{"compound": "SiO2 on strain-relaxed Si0.75Ge0.25(001)", "system": "O atom (bonded to 2 Si at 1.60 Å with an angle of 144°; 6.0 Å into the amorphous SiO2 from the interface) in a stack", "method": "HSE06 hybrid DFT", "remark": "one small model of the interface; the alloy is an ordered stand-in", "q_IAO(O) in the ground state [e]": -0.93}
{"compound": "atomistic model 2 of SiO2 on the (110) surface of silicon", "system": "O atom (bonded to 2 Si at 1.61 to 1.68 Å with an angle of 152°; 3.5 Å from the defect's centre; at the interface) at a Si dangling bond (backed by three Si, a centre of the Pb family) (charge -1; 0.9 Å into the Si from the interface) in a stack", "method": "HSE06 hybrid DFT", "remark": "one small model of the interface", "q_IAO(O) in the ground state [e]": -0.91}
{"compound": "amorphous HfO2 on amorphous SiO2", "system": "O atom (bonded to 2 Si at 1.70 to 1.71 Å and 1 Hf at 2.33 Å; 1.4 Å into the amorphous SiO2 from the interface) in a stack", "method": "HSE06 hybrid DFT", "remark": "one small model of the interface", "q_IAO(O) in the ground state [e]": -0.88}
{"compound": "HfO2/SiO2/Si(001)", "system": "O atom (bonded to 2 Si at 1.62 to 1.69 Å with an angle of 140°; 3.4 Å from the defect's centre; 1.0 Å into the amorphous SiO2 from the Si/SiO2 interface at the channel's upper face) at a Si dangling bond (backed by three Si) (charge -1; 0.2 Å into the Si from the Si/SiO2 interface at the channel's upper face) in a stack", "method": "HSE06 hybrid DFT", "remark": "one small model of the interface", "q_IAO(O) in the ground state [e]": -0.91}